DFT results

Task: estimate the PBEsol on HSE06 geometries result for Hf on Al's site next to Zn on Al's site in wurtzite AlN (P63mc) (charge -1, spin 1/2, about Cs symmetry, nucleus: Al with 4 N at 1.89 to 1.93 Å, 2.99 Å from the atom with the most spin, mean of 2 alike) (remark: the isotropic part lacks core polarization).
Answer: isotropic ²⁷Al hyperfine coupling a 22.3 MHz and axial ²⁷Al hyperfine coupling b (A∥ = a + 2b) 6.67 MHz